Simulation summary

Crystal & Symmetry & System & Functional & Remark & Result \\
\hline
rhombohedral Zn$_3$CdB$_6$O$_{13}$(0001) & No. 160 & - & r2SCAN & may be polar & surface energy 1.30 J m-2 \\
orthorhombic samarium erbium oxide SmErO$_3$ & No. 62 & - & r2SCAN+rVV10 & - & volume per atom 14.1 Å³ per atom \\
orthorhombic thorium nickel boride Th$_2$NiB$_{10}$ & No. 55 & - & r2SCAN & - & E$_{form}$ -0.64 eV atom⁻¹ \\
monoclinic hafnium tin oxide HfSnO$_4$ & No. 13 & temperature: 300 & r2SCAN & - & r2SCAN-BTE phonon thermal conductivity at 300 K, maximised over all directions 18.14 W/m·K; direction-averaged phonon thermal conductivity of the isotopically pure crystal at 300 K from the Boltzmann transport equation with r2SCAN 16.01 W/m·K; four-phonon scattering rate of heat-carrying phonons normalized to their total rate at 300 K (Boltzmann equation, r2SCAN functional) 2.6 %; MFP below which phonons contribute 50% of κ$_{lat}$ at 300 K (r²SCAN, BTE) 74.7 nm; r2SCAN-BTE κ$_l$ ∥ a at 300 K 16.76 W/m·K; κ$_L$ along b at 300 K (r2SCAN, phonon BTE) 12.79 W/m·K \\
cubic TiRe$_2$Al intermetallic & No. 225 & - & r2SCAN & - & E$_{form}$ -0.21 eV atom⁻¹ \\
trigonal sodium yttrium cadmium sulfide NaYCd$_2$S$_4$(01$\bar{1}$2) & No. 164 & - & r2SCAN & - & surface energy 0.51 J m-2 \\
rhombohedral ordered Ga$_{0.25}$Al$_{0.75}$As & No. 160 & - & r2SCAN & - & volume per atom 22.9 Å³ per atom \\
cubic tantalum chromium cobalt boride Ta$_2$CrCo$_{20}$B$_6$ & No. 225 & - & r2SCAN & - & volume per atom 9.8 Å³ per atom \\